Simulation summary

UB₂O₆ (uranyl metaborate) (C2/c), atomically thin sheet, 2-layer by HSE12s => ionization energy 9.7 eV
Cd₂HgZn₂Se₅ (R3m) by Stillinger-Weber (force field) => volume 26 Å³/atom
CdHgSTe (I212121) by HSEsol => theoretical widest gap near the Fermi level 0.622 eV, theoretical gap between filled and empty levels 0.622 eV
L12 AuCu3 (Pm-3m), W substituting for Cu, 1 in 24 by hybrid DFT (HSE06) => density of states within about 0.4 eV of the Fermi level 0.305 states/eV per atom
Ta3AgAu (I4mm) by DFT (r2SCAN) => theoretical band gap 0.0 eV
CsCo3O6 (C2/m) by hybrid DFT (HSE06) => largest spin moment on one atom 0.613 μB
FrNa₂SbS₄ (I-42m), (100) face, 3.7 Å thick by hybrid DFT (HSE06) => surface energy 0.2 J/m2
Ca₂InGaN₂ (P4mm), Al substituting for Ga (AlGa), substituted fraction x = 1/4 by hybrid DFT (HSE06) => density of states within about 0.4 eV of the Fermi level 0.089 states/eV per atom
YMnCrSi₂ (I-4m2) by r²SCAN+rVV10 => density of states within about 0.4 eV of the Fermi level 0.431 states/eV per atom, spin polarisation near the Fermi level 7.08 %, largest spin moment on one atom 3.447 μB
SrMnNiAs₂ (I-4m2), (100) face, 6.0 Å thick by DFT-PBEsol => work function 3.8 eV
skutterudite ThPt₄Ge₁₂, Zn substituting for Pt (ZnPt), substituted fraction x = 1/8 by hybrid DFT (HSE06) => density of states within about 0.4 eV of the Fermi level 0.320 states/eV per atom
ScIrBi (F-43m), (110) face, 11.3 Å thick by DFT (r2SCAN) => theoretical band gap 0.0 eV